First-principles data

According to DFT-r2SCAN, an O atom (bonded to 1 In, 1 Ga and 1 Zn; 3.02 Å from the defect) at interstitial H (charge +1; as a hydroxyl; nearest metals Ga at 2.5 Å, In at 2.6 Å, In at 2.8 Å, Zn at 2.8 Å and Ga at 2.8 Å) in non-crystalline InGaZnO4 (remark: not checked against measurements; a learned potential made the glass; without the cell's charged background, about 0.2 eV higher per unit of positive charge; with the core hole its sign may differ) has an initial-state O 1s binding-energy shift (relative to its element's mean in the defect-free film) of 0.21 eV and an initial-state O 1s binding-energy shift (relative to the same atom without the defect) of 0.10 eV. According to transition-state theory on r2SCAN+rVV10, tetrakis(dimethylamido)hafnium adsorbed on a full inhibitor layer of butanethiol (bound by BuSH → C4H9S* + ½ H2; 5.7 per nm²), less one molecule per cell, on bare (0001) face of ruthenium (in-plane cell area 1.57 nm², pressure of the gas 10 Pa) (remark: not checked against measurements; with estimated vibrations) has a log10 of the equilibrium fractional coverage by the intact molecule, ignoring reactions (250 °C) of -9.7. According to DFT-HSE06, interstitial Fe in low quartz (SiO2) (spin magnetic moments of 3 and 4 μB in charge states +1 and 0, respectively, metastable in charge state 0) has a mass-weighted displacement ΔQ between the charge states (+1/0) of 5.12 amu^½ Å and a largest displacement of an atom between the charge states (+1/0) of 0.54 Å. At the LAK + Boltzmann transport with a constant relaxation time level, YIrSi [Pnma] (r2SCAN structure, axes b < a < c) (remark: the same calculation in r2SCAN missed its lab check on Hall coefficients for a constant mean free path; the mean Hall coefficient's sign depends on the scattering that is assumed) shows an ordinary weak-field Hall coefficient at 295 K (negative if electron-like) (field along a) of 3.10 ×10⁻¹⁰ m³/C, an ordinary weak-field Hall coefficient at 295 K (negative if electron-like) (field along b) of 1.63 ×10⁻¹⁰ m³/C, an ordinary weak-field Hall coefficient at 295 K (negative if electron-like) (field along c) of -3.53 ×10⁻¹⁰ m³/C and an ordinary weak-field Hall coefficient at 295 K (negative if electron-like) (averaged over directions) of 0.398 ×10⁻¹⁰ m³/C. At the r2SCAN+rVV10 level, the reaction H2 → H* + H* on TiN(111) terminated by a full O overlayer where the next N plane would sit, with one H per three O (cell footprint 0.93 nm²) shows a H-O distance at the transition state (a bond that the reaction forms, shorter of two) of 0.97 Å, a H-O distance at the transition state (a bond that the reaction forms, longer of two) of 1.63 Å, a H-H distance at the transition state (a bond that the reaction breaks) of 2.28 Å and a lower bound on the transition state's imaginary frequency of 543 cm-1. According to PBEsol on HSE06 geometries, Mn replacing Hf in monoclinic HfO2 [P21/c, no. 14] (charge 0, spin 3/2, about C1 symmetry, nucleus: Mn with 6 O at 1.84 to 2.16 Å, part of the defect and with the most spin) (remark: transition-metal guests' couplings missed their lab check; the orbital term is left out, and may be large) has an isotropic ⁵⁵Mn hyperfine coupling a of -119 MHz and an axial ⁵⁵Mn hyperfine coupling b (A∥ = a + 2b) of 5.97 MHz. According to r2SCAN ΔSCF on r2SCAN+rVV10 geometries, an N atom (in N2; bonded to N) of reacted N2O (split into N2 (on Mo) and O (on Mo)) on Mo(110), with half a layer of O in threefold hollows (2×1) (coverage 0.89 per nm²) (remark: other products may be lower) has a core-level N 1s binding energy (from the Fermi level, calibrated to one measured line) of 398.99 eV. At the PBE0-D3(BJ) level, gaseous Zr(OH) shows a dipole moment of 0.78 D, a HOMO energy of -4.34 eV, a theoretical HOMO-LUMO gap of 2.61 eV, a zero-point energy of 31.2 kJ/mol, a standard entropy at 298 K of 253 J/(mol K) and a harmonic wavenumber of the strongest infrared band of 3993 cm-1. According to G0W0 from r2SCAN + r2SCAN relaxation energies, interstitial Cu in bixbyite Dy2O3 (remark: a lower state may be missing; less sure for a partly filled d or f shell; the carriers may be the host's own; the host's gap may be too narrow; not converged with the cell's size; not checked against measurements) has a transition level above valence band (+2/+1) of 1.37 eV. At the r2SCAN ΔSCF on r2SCAN+rVV10 geometries level, a surface N atom (bonded to 2 Si, and to Al of the adsorbate; 0.4 Å below the adsorbate-free surface's top heavy atom; one of 3 alike) beside reacted AlCl3 (split into Al (on N) and 3 × Cl (on Si)) on bare β-Si3N4(0001) (coverage 0.67 per nm²) (remark: its lab check passed, but had no case like this; the surface is metastable, as it has a lower form; other products may be lower) shows a core-level N 1s binding energy (from the vacuum level of the adsorbate-free surface, calibrated to one measured line) of 402.49 eV, a core-level N 1s binding-energy shift (relative to the substrate's own line) of -0.15 eV, an initial-state part of the N 1s shift (relative to the substrate's own line) of -0.15 eV and a final-state (screening) part of the N 1s shift (relative to the substrate's own line) of 0.00 eV. At the r2SCAN+rVV10 level, an F atom (bonded to Al of the surface) of reacted CF3 (split into CF2 (on Ni) and F (on Al)) on clean NiAl(110) surface (adsorbed at a surface density of 1.08 × 10¹⁴ per cm²) (remark: other products may be lower) shows a bond length F-Al (to the surface) of 1.69 Å and a height above the adsorbate-free surface's top heavy atom of 1.9 Å. At the PBEsol at r2SCAN's lattice level, a defect pair of Ga replacing In and interstitial H in bixbyite In2O3 [Ia-3, no. 206] (charge +1, C1 symmetry, local vibrational mode: the 3rd highest of 4, a bend or wag of H across its bond to O) shows a harmonic wavenumber of 914 cm-1. At the r2SCAN on HSE06 geometries level, interstitial F next to interstitial H in monoclinic ZrO2 [P21/c] (charge +1, spin 1/2, about C1 symmetry, nucleus: O with 1 F at 2.14 Å, 3 Zr at 2.19 to 2.23 Å and 1 O at 2.25 Å, with the most spin) shows a quadrupole coupling eQVzz/h of ¹⁷O of -10.7 MHz and a net spin on the atom (in its Voronoi cell) of 0.682 electrons. According to HSE06-D3//r2SCAN+rVV10, B2H6/Si(100)-(2×1) with OH and H on opposite ends of each dimer and every OH on the same side of the row (non-dissociative adsorption, θ = 0.85 nm⁻²) (remark: not checked against measurements) has an adsorption energy (negative if bound) of -0.29 eV. At the r2SCAN + one-dimensional multiphonon theory with HSE06 coupling level, S replacing O in alpha-Al2O3 [R-3c, no. 167] (net magnetization 0 μB (q = +2), 1 μB (q = +1)) (remark: one charge is never the lowest (negative U); a lower electronic state was found; one vibration describes it poorly; other routes probably dominate; such values missed their lab check badly, and real capture can be far faster) shows a direct multiphonon capture cross-section at 300 K (electron capture at charge +2) of 2.6e-22 cm². At the PBE0-D3(BJ) level, the gas-phase reaction Sn(hmds)2 + HF → SnF(hmds) + SiMe3(NHSiMe3) (hmds: bis(trimethylsilyl)amido) (remark: not checked against measurements) shows a reaction enthalpy at 298 K of -71.1 kJ/mol and a reaction entropy at 298 K and 1 bar of 86 J/(mol K). At the r2SCAN+rVV10 on rescaled rev-vdW-DF2 geometries level, a substitutional Al impurity at a lattice site 2.2 Å beneath the (110) surface of Nb (remark: the same calculation in rev-vdW-DF2 missed its lab check on pure metals) shows a substitution energy (Al taken from solid Al, Nb returned to solid Nb) of -0.58 eV and a segregation energy (from the like site 4.6 Å deep, negative if this site is favored) of 0.24 eV. At the ωB97X-D3(BJ) level, gaseous LaCl2 (name: lanthanum dichloride) shows a harmonic wavenumber (mode 1 of 3 in ascending order) of 64 cm-1, a harmonic wavenumber (mode 2 of 3 in ascending order) of 340 cm-1 and a harmonic wavenumber (mode 3 of 3 in ascending order) of 348 cm-1. At the DFT-PBEsol level, N lattice sites left vacant at random in HfN [Fm-3m, no. 225] (N-site fraction 6%, overall site fraction 2.9/100) shows a shortest distance from N to the nearest N of 3.14 Å, a shortest distance from N to the nearest Hf of 2.19 Å and a shortest distance from Hf to the nearest Hf of 3.10 Å. At the DFT-PBEsol level, beryllium- and zirconium-codoped wurtzite AlN, with 12.5% and 12.5% of cation sites occupied, respectively (cell and ions relaxed to zero stress, single Al36Be6Zr6N48 SQS cell) (remark: the same calculation in r2SCAN+rVV10 missed its lab check; linear only in small fields; linear only in small strains; functionals disagree widely) shows an electromechanical coupling kt² of 13.3 %. According to harmonic transition-state theory on r2SCAN+rVV10//rev-vdW-DF2, the reaction Ti(N(CH3)2)3* → Ti(N(CH3)2)2* + N(CH3)2* on Si-terminated C49-TiSi2(021) (axes a < c < b) (remark: the same calculation in rev-vdW-DF2 missed its lab check on barriers) has a log10 of the forward rate constant in s⁻¹ (200 °C) of 10.7, a log10 of the forward rate constant in s⁻¹ (300 °C) of 11.1, a log10 of the forward rate constant in s⁻¹ (400 °C) of 11.3 and a log10 of the backward rate constant in s⁻¹ (300 °C, per site at unit coverages) of 5.4. According to transition-state theory on ωB97M-V//r2SCAN+rVV10, acetic acid adsorbed on amorphous Ta2O5 with 4.7 OH per 100 Å² of surface (cell footprint 1.27 nm²) (remark: not checked against measurements; one patch of a glass that a learned potential made; the slab has a lower form) has a Arrhenius activation energy of molecular desorption (250 °C) of 1.48 eV, a log10 of the rate constant of molecular desorption in s⁻¹ (150 °C) of 0.5, a log10 of the rate constant of molecular desorption in s⁻¹ (250 °C) of 3.9, a log10 of the rate constant of molecular desorption in s⁻¹ (350 °C) of 6.2 and a log10 of the rate constant of molecular desorption in s⁻¹ (450 °C) of 7.8. At the PBEsol on r2SCAN geometries level, the mean line of the regular Ti atoms inside the electrode in a stack of amorphous HfO2 sandwiched between TiN(001) electrodes with 5.2 additional O atoms/nm² (remark: one small model of the interface; the stack has a lower, rebuilt form) shows a standard deviation over atoms of the initial-state Ti 2p shift of 0.03 eV. At the r2SCAN+rVV10 level, calcium- and tantalum-codoped wurtzite GaN, with 25% and 12.5% of cation sites occupied, respectively (no applied stress, one SQS realization with cell contents Ga30Ca12Ta6N48, uniformly poled (one domain)) (remark: not checked against measurements) shows a piezoelectric constant e31 of -0.70 C/m², a piezoelectric constant e15 of -0.43 C/m² and a piezoelectric constant e31,f of a clamped film of -0.85 C/m².